Computed values

Crystal	Space group	System	Theory	Remark	Result
(001)-oriented tetragonal In₄BaGe₂ surface	#136	11.2 Å thick film	hybrid DFT (HSE06)	-	density of states within about 0.2 eV of the Fermi level 0.411 states/eV per atom
(100)-oriented monoclinic Bi₃In₂Ca₂ surface	#12	8.1 Å thick film	optB88-vdW	-	density of states within about 0.2 eV of the Fermi level 0.715 states/eV per atom
(001)-oriented orthorhombic Co₃Nb surface	#59	9.0 Å thick film	DFT-PBEsol	-	density of states within about 0.2 eV of the Fermi level 1.269 states/eV per atom; spin polarisation near the Fermi level -31.90 %; largest spin moment on one atom 1.369 μB
(010)-oriented orthorhombic Mo₃Ti surface	#71	4.4 Å thick film	hybrid DFT (HSE06)	-	density of states within about 0.2 eV of the Fermi level 0.992 states/eV per atom
(0001)-oriented hexagonal Rh₃Ru surface	#194	6.5 Å thick film	DFT (r2SCAN)	doubtful	density of states within about 0.2 eV of the Fermi level 1.881 states/eV per atom
(010)-oriented orthorhombic PtPdRb₂O₄ surface	#38	9.7 Å thick film	DFT-PBEsol	-	density of states within about 0.2 eV of the Fermi level 0.777 states/eV per atom
PtZr₂Mg	-	(110) thin film, about 12 Å thick, with calcium in place of the outermost magnesium	DFT (r2SCAN)	-	density of states within about 0.2 eV of the Fermi level 0.719 states/eV per atom
BiCa	-	(10-10) thin film, about 13 Å thick, with magnesium in place of the outermost calcium	SG4	-	density of states within about 0.2 eV of the Fermi level 0.552 states/eV per atom
(001)-oriented orthorhombic Pd₂Mg surface	#62	12.2 Å thick film	DFT-PBEsol	doubtful	density of states within about 0.2 eV of the Fermi level 0.553 states/eV per atom
tetragonal Ag₃Pd₄	#139	-	DFT (r2SCAN)	-	density of states within about 0.2 eV of the Fermi level 0.726 states/eV per atom
SrCaAuAl	Amm2	(010) surface, 6.5 Å film	DFT (r2SCAN)	doubtful	density of states within about 0.2 eV of the Fermi level 0.900 states/eV per atom
CuSe2	P63/mmc	(10-10) surface, 9.8 Å film	hybrid DFT (HSE06)	-	density of states within about 0.2 eV of the Fermi level 0.433 states/eV per atom
(001)-oriented monoclinic Ni₅Fe₂ surface	#15	12.7 Å thick film	DFT (LDA)	-	density of states within about 0.2 eV of the Fermi level 1.130 states/eV per atom; spin polarisation near the Fermi level -70.01 %; largest spin moment on one atom 3.097 μB
(101)-oriented tetragonal Pd₂RuSc₃ surface	#123	9.2 Å thick film	DFT (r2SCAN)	-	density of states within about 0.2 eV of the Fermi level 0.604 states/eV per atom
IrIn2O6	Pnnm	(001) surface, 17.4 Å film	TASK	-	density of states within about 0.2 eV of the Fermi level 0.533 states/eV per atom
cubic Al₂FeMn	#225	-	DFT-PBEsol	-	density of states within about 0.2 eV of the Fermi level 1.152 states/eV per atom; mean Fermi velocity 2.189 10⁵ m/s; spin polarisation near the Fermi level -83.39 %; elastic constant C11 162.1 GPa; elastic constant C12 173.1 GPa; elastic constant C44 118.2 GPa
(100)-oriented orthorhombic CuSrO₂ surface	-	7.2 Å thick film	DFT (r2SCAN)	-	density of states within about 0.2 eV of the Fermi level 0.267 states/eV per atom
Pd7In	I4/mmm	(100) surface, 3.9 Å film	DFT-PBEsol	-	density of states within about 0.2 eV of the Fermi level 1.587 states/eV per atom
(10-10)-oriented hexagonal Cu₂Au₃Zr₃ surface	#189	11.9 Å thick film	r2SCAN+D3(BJ)-ATM	-	density of states within about 0.2 eV of the Fermi level 0.882 states/eV per atom
Pt5Zn4Ga	P4/mmm	(101) surface, 8.4 Å film	DFT (r2SCAN)	doubtful: the cells may differ in a second way, such as a distortion that only some of them made, so their differences needn't come from the stated change	density of states within about 0.2 eV of the Fermi level 0.274 states/eV per atom
(110)-oriented orthorhombic SnFe₂PbO₆ surface	#31	8.9 Å thick film	DFT (r2SCAN)	not the ground state	density of states within about 0.2 eV of the Fermi level 0.358 states/eV per atom; spin polarisation near the Fermi level -6.99 %; largest spin moment on one atom 3.852 μB
(110)-oriented monoclinic ordered Hf₀.₅Ti₀.₅Ge₂ surface	#12	8.9 Å thick film	HSEsol	-	density of states within about 0.2 eV of the Fermi level 0.388 states/eV per atom
(110)-oriented tetragonal Ga₄Rh₅Ta surface	#123	6.2 Å thick film	DFT-PBEsol	doubtful	density of states within about 0.2 eV of the Fermi level 0.682 states/eV per atom
(11-20)-oriented rhombohedral AlCu₅Co surface	#160	3.8 Å thick film	r2SCAN+rVV10	doubtful	density of states within about 0.2 eV of the Fermi level 0.526 states/eV per atom